OH-terminated amorphous SiO$_{2}$ (4.1 OH nm⁻²), tricarbonyl(trimethylenemethane)ruthenium adsorbed on a full inhibitor layer of CF3COOH (bound by CF3COOH + OH* → C2O2F3* + H2O; 3.4 per nm²), in-plane cell area 1.45 nm² by r2SCAN+rVV10 (remark: not checked against measurements; one patch of a glass that a learned potential made; the slab has a lower form) -> molecular ΔE$_{ads}$ (negative for binding) -0.64 eV
bare W(110), MoOF4 adsorbed on a full inhibitor layer of butanethiol (bound by BuSH → C4H9* + S* + ½ H2; 2.7 per nm²), 1.48 nm² cell by optB88-vdW//r2SCAN+rVV10 (remark: not checked against measurements; the inhibitors move aside, over an unknown barrier) -> molecular ΔE$_{ads}$ (negative for binding) -2.62 eV
clean Ru(0001) surface, tetrakis(dimethylamido)hafnium adsorbed on a full inhibitor layer of ethanethiol (bound by EtSH → C2H5S* + ½ H2; 6.3 per nm²), less one molecule per cell,, in-plane cell area 1.57 nm² by optB88-vdW//r2SCAN+rVV10 (remark: not checked against measurements) -> molecular ΔE$_{ads}$ (negative for binding) -0.82 eV
NH$_{2}$/NH-terminated amorphous Si$_{3}$N$_{4}$ (4.3 NH$_{2}$/nm², 4.3 NH/nm²), (cyclopentadienyl)tris(dimethylamido)hafnium adsorbed on a full inhibitor layer of acetylacetone (enol) (bound by Hacac + NH2* → C5H7O2* + NH3; 3.4 per nm²), in-plane cell area 1.16 nm² by r2SCAN+rVV10 (remark: not checked against measurements; one patch of a glass that a learned potential made; the slab has a lower form) -> molecular ΔE$_{ads}$ (negative for binding) -0.70 eV